First-principles data

HISS run on MgLaPd2 (space group #166) finished: density of electronic states g(E) within roughly 0.2 eV on either side of the Fermi level = 0.367 states/eV per atom, Fermi velocity averaged over the Fermi surface = 6.552 10⁵ m/s
HLE17 run on SrYPb6 (space group #225), Sr_Y (q = 0), 32-atom cell finished: density of electronic states g(E) within roughly 0.4 eV on either side of the Fermi level = 0.469 states/eV per atom
PBEsol run on Ta3Pd (space group #65) (remark: without LO-TO splitting) finished: highest-frequency Γ mode without LO–TO splitting = 185 cm-1
PET-MAD-S 1.6 (machine-learned potential) run on Zr3In4 (space group #127) finished: volume per atom = 23.6 Å³ per atom
r²SCAN run on Mn4Co4SiGe3 (space group #6) (remark: doubtful: the average over energy may be far from the value at the Fermi level itself, and can even change the other way) finished: density of electronic states g(E) within roughly 0.4 eV on either side of the Fermi level = 0.304 states/eV per atom
HSE06 run on MgYPd (space group #62), (0 0 1) face, 4.3 Å film finished: calculated bandgap energy = 0.00 eV
rVV10 run on RuTlOCl4 (space group #12), 2D slab, 2 layers (remark: doubtful) finished: cleavage energy = 0.40 J/m²
r²SCAN run on Cd3Ga2GeO8 (space group Cm), neutral Cd vacancy (site 2 of 3), 28-atom cell finished: total magnetic moment per cell = 2 Bohr magnetons, maximum site-projected spin moment = 0.662 Bohr magnetons
r2SCAN+SOC run on Ti3NTe (space group Cmcm), neutral Ti vacancy (site 1 of 2), 30-atom cell finished: density of electronic states g(E) within roughly 0.4 eV on either side of the Fermi level = 0.677 states/eV per atom
PBEsol run on Y2RhNiAl (space group Imm2) finished: lowest zone-centre optic mode frequency (negative when imaginary) = 105.6 cm-1
r²SCAN run on La2Au4Ag3 (space group #69) finished: calculated bandgap energy = 0.00 eV
PBEsol run on LaPtAu3 (space group #44) finished: density of electronic states g(E) within roughly 0.4 eV on either side of the Fermi level = 0.419 states/eV per atom, shear modulus (VRH average) = 18.78 GPa, VRH Young's modulus = 53.70 GPa, highest Gamma-point phonon wavenumber of the calculated cell = 188.9 cm-1, Poisson's ratio (Hill) = 0.429, longitudinal acoustic velocity (polycrystalline average) = 3.175 km/s